{"compound": "Sb₂TeSe₂", "space_group": "C2/m", "system": "(401) face", "method": "r2SCAN+rVV10", "surface energy σ [J m⁻²]": 0.23}
{"compound": "rock-salt calcium polonide", "method": "r2SCAN", "modulus of rigidity [GPa]": 23, "Young's modulus (Y) [GPa]": 57}
{"compound": "NdNiGe₂", "space_group": "Cmcm", "method": "r2SCAN", "volumetric mass density [g/cm3]": 7.80, "energy above the convex hull of competing phases [meV atom⁻¹]": -34, "density of states at the Fermi level [per eV per atom]": 0.42}
{"compound": "tetragonal MgTi₂O₄", "system": "double counting: fixed, bands: r2scan, kelvin: 600", "method": "r2SCAN+DMFT at 600 K with a fixed double counting", "spectral weight on magnetic ions normalised to the total at the poorer edge of the DMFT energy gap, assigned 0 if there is no gap or a broad band sets it [%]": 0.00}
{"compound": "MgZr(BO₃)₂", "space_group": "R3̄", "method": "r2SCAN", "total magnetic moment per atom [μB/atom]": 0.00}
{"compound": "pyrochlore Ca₂Ru₂O₇", "method": "HSE06", "atomic volume [Å³ per atom]": 11.9}
{"compound": "CaY2Se4", "space_group": "P2/m", "method": "r2SCAN", "atomic volume [Å³ per atom]": 28.4}
{"compound": "TiNbAs", "space_group": "Pnma", "method": "isotropic Eliashberg theory in r2SCAN", "T_c obtained from the isotropic Eliashberg equations with the r²SCAN functional [K]": 0.1}
{"compound": "Mn₂V₃O₈", "space_group": "C2/m", "method": "r2SCAN", "volumetric mass density [g/cm3]": 4.68, "energy above the convex hull of competing phases [meV atom⁻¹]": 37, "cohesive energy (E_coh) [eV atom⁻¹]": 5.75}
{"compound": "orthorhombic perovskite neodymium scandate", "system": "(120) face", "method": "r2SCAN+U", "surface energy σ [J m⁻²]": 1.61}
{"compound": "Ru4Ir5", "space_group": "I4/mmm", "system": "(411) surface", "method": "r2SCAN", "E_vac − E_F [eV]": 5.07}
{"compound": "LaAu3In4", "space_group": "P4/mmm", "method": "r2SCAN", "atomic volume [Å³ per atom]": 23.8}
{"compound": "VWO₄", "space_group": "Pbcn", "method": "r2SCAN+U", "volumetric mass density [g/cm3]": 7.79, "energy above the convex hull of competing phases [meV atom⁻¹]": 51, "density of states at the Fermi level [per eV per atom]": 0.06}
{"compound": "CuInTeS", "space_group": "I2₁2₁2₁", "method": "r2SCAN+rVV10", "heat of formation [eV atom⁻¹]": -0.44}
{"compound": "Bi₅ScO₉", "space_group": "Cm", "method": "G0W0 with spin-orbit coupling", "calculated VBM–CBM gap [eV]": 2.41}
{"compound": "Ti₂ZnB₂", "space_group": "Cmmm", "method": "r2SCAN", "heat of formation [eV atom⁻¹]": -0.77}
{"compound": "iron chromite (FeCr₂O₄)", "space_group": "I4₁/amd", "method": "DFT (HSE06)", "HSE06 generalized Kohn–Sham gap underlying the G₀W₀ calculation [eV]": 2.76}
{"compound": "silicon monoselenide (SiSe)", "space_group": "Cmc2₁", "method": "derived from AFQMC on cohesion (with the RPA's size correction)", "correlation part of the cohesive energy [eV atom⁻¹]": 1.74}
{"compound": "LiSi₂N₃", "space_group": "Cmc2₁", "method": "derived from AFQMC on cohesion (with the RPA's size correction)", "correlation part of the cohesive energy [eV atom⁻¹]": 2.05}
{"compound": "Cu₂InBS₄", "space_group": "I4̄2m", "method": "r2SCAN, harmonic", "lowest zone-center optical phonon frequency from r2SCAN (imaginary modes shown as negative) [1/cm]": 74, "highest zone-centre mode frequency from r²SCAN, neglecting LO–TO splitting [1/cm]": 631, "softest cell-doubling zone-boundary phonon in r2SCAN (imaginary frequencies given as negative) [1/cm]": 61, "largest imaginary phonon frequency (r2SCAN, given as negative, 0 if none) [1/cm]": 0, "max. phonon freq. (r2SCAN) [1/cm]": 650, "centre of gravity of the r²SCAN vibrational density of states [1/cm]": 261}
{"compound": "KZn₂(HPO₄)(PO₄)", "space_group": "P1̄", "method": "the RPA on the volume (on r2SCAN's orbitals)", "equilibrium volume V_0 within the random phase approximation (RPA) [Å³ per atom]": 14.29}
{"compound": "barium tellurite (BaTeO₃)", "space_group": "P2₁/m", "method": "r2SCAN+rVV10", "heat of formation [eV atom⁻¹]": -2.15}
{"compound": "Ba₃SnRuO₇", "space_group": "Cmcm", "method": "r2SCAN", "calculated direct band gap [eV]": 0.46, "calculated E_g^SOC [eV]": 0.45}
{"compound": "NaTl₃F₆", "space_group": "Fm3̄m", "method": "AFQMC on cohesion (with the RPA's size correction)", "E_coh (AFQMC) [eV atom⁻¹]": 3.48, "proportion of the cohesion energy arising from correlation effects [%]": 38}
{"compound": "K2AlH5", "space_group": "P4/mmm", "method": "r2SCAN", "atomic volume [Å³ per atom]": 15.4}
{"compound": "Al₅As₂PSe₃", "space_group": "Pmm2", "method": "r2SCAN", "atomic volume [Å³ per atom]": 23.6}
{"compound": "Mg4TiN4", "space_group": "P-1", "method": "r2SCAN", "total magnetic moment per atom [μB/atom]": 0.00}
{"compound": "MnCoGa", "space_group": "I4mm", "method": "r2SCAN", "atomic volume [Å³ per atom]": 12.8}
{"compound": "In₂SnO₅", "space_group": "Pnnm", "method": "r2SCAN", "total magnetic moment per atom [μB/atom]": 0.00}
{"compound": "Li₆MgNi₇O₁₆", "space_group": "P1̄", "method": "r2SCAN", "atomic volume [Å³ per atom]": 8.8}
{"compound": "Nb₆Mo₅Rh", "space_group": "Immm", "method": "r2SCAN", "atomic volume [Å³ per atom]": 16.5}
{"compound": "SrMg₂N₂", "space_group": "P3̄m1", "method": "the RPA on formation and cohesion (on r2SCAN's orbitals)", "RPA formation energy [eV atom⁻¹]": -0.87, "cohesive energy in the random-phase approximation [eV atom⁻¹]": 3.63}